First-principles data

Task: estimate the r²SCAN+rVV10 result for the reaction RuCl2(PMe3)* → RuCl2(PMe3)(g) at the added Ru atom (originally bonded to 3 Ru) on Ru(0001) slab with an adatom (1.57 nm² supercell) (remark: not checked against measurements; a state may be metastable; another spin state is close in energy; its electronic state is in doubt).
Answer: energy cost of releasing the etch product from the surface into the gas phase 4.32 eV

Q: What does HSE06 give for substitutional Cr in α-germanium (lowest-energy configuration for each charge state)?
A: The relaxation volume in charge state 0 is 3.8 Å³, the rate of change of formation energy with (001) in-plane biaxial tensile strain at charge 0 is -22 meV/% and the strain coefficient of the formation energy for uniaxial stress along [110], tension positive, charge state q = 0 is -11 meV/%.

Task: estimate the a collision-limit estimate on PBE0-D3(BJ) result for the gas-phase reaction LaCp2(hmds) → LaCp2 + hmds (hmds: bis(trimethylsilyl)amido) (remark: not checked against measurements).
Answer: upper-bound log10 k(p→∞) at 200 °C, with k in s⁻¹ -28.8, upper-bound log10 k(p→∞) at 300 °C, with k in s⁻¹ -20.0 and upper-bound log10 k(p→∞) at 400 °C, with k in s⁻¹ -13.9

Q: What does r²SCAN+rVV10 give for the reaction Si-C + HF → Si-F + H-C of one molecule with one Si-C bond in amorphous silicon oxycarbide with 9% C and no H (modelled as Si42C10O64) (at one 1.89 Å bond picked as typical, with the attacked Si bonded to 2 O and 2 C, and the leaving C to 4 Si at angles of 82°, 112° and 120° to the bond) (remark: not checked against measurements; the glass is a bond-switching model)?
A: The pre-reaction complex (PRC) formation energy from the free gas molecule and the empty glass host is -0.34 eV.

Task: estimate the TASK on r²SCAN geometries result for In$_2$O$_3$:Nb (Ia-3, [Nb] = 9.5×10²⁰ cm⁻³, 3.12% of In sites) (ordered array of neutral impurities, 6 nearest-neighbor O, pure host's r2SCAN lattice, local symmetry 2, spin-orbit coupling neglected) (remark: not checked against measurements; another form is close in energy, and other methods may prefer it; its carriers are neither clearly free nor bound).
Answer: rms electron–impurity matrix element times supercell volume at momentum transfer 0.62 Å⁻¹, 1.21 eV from the band edge 41 eV Å³

Q: What does harmonic transition-state theory on RPBE//rev-vdW-DF2 give for the reaction Ti(CH3CH(CH3)O)4(NH3)* → Ti(CH3CH(CH3)O)4(NH2)* + H* on N/Ti-terminated TiN(100) (remark: the barrier may be too low, as DFT didn't follow the whole path)?
A: The log₁₀ of the forward rate constant k$_f$ (s⁻¹) at 200 °C is -10.8, the log₁₀ of the forward rate constant k$_f$ (s⁻¹) at 300 °C is -6.5, the log₁₀ of the forward rate constant k$_f$ (s⁻¹) at 400 °C is -3.6 and the log10 k$_b$ (s⁻¹ per site, unit coverages) at 300 °C is -11.1.

Task: estimate the r²SCAN-D4/SMD//B3LYP-D4 result for the aqueous cleavage of the Si-N bond of Si(NH2)(OH)2-NH2 (a cluster model of silicon nitride) by H3PO4 (3 further explicit waters, etchant at 1 mol/L, associative path) (remark: this method missed its lab check).
Answer: free energy of the pre-reaction complex with respect to the isolated reactants at 25 °C -30.1 kJ mol⁻¹, ΔG‡(TS1) vs. separated reactants (Si–O formation, 25 °C) -8.0 kJ mol⁻¹, free-energy difference at 25 °C (first intermediate, an adduct, minus separated reactants) -42.4 kJ mol⁻¹, G$_{rel}$ of the 2nd TS (2 H transfers, T = 25 °C, zero at isolated reactants) -34.6 kJ mol⁻¹, Gibbs energy ΔG of the 2nd intermediate (addition complex) relative to the infinitely separated reactants at 25 °C -77.3 kJ mol⁻¹ and free energy of the third transition state (Si-N bond breaking) with respect to the isolated reactants at 25 °C -41.4 kJ mol⁻¹

Q: What does RPBE//r²SCAN+rVV10 give for the etch step (*Si)SiCl3 + Cl(g) → *Si• + SiCl4(g) (Cl• breaking the last Si-Si back bond; once the site has reacted with 2 HCl) on Si(111), with one H on each top Si atom (1.15 nm² cell) (remark: r2SCAN+rVV10 missed its lab check on barriers; a barrierless path may exist; semilocal DFT tends to lower or remove radicals' barriers; the path was followed in a higher electronic state)?
A: The overall barrier including desorption (largest rise from any state to a later one) is 0.34 eV.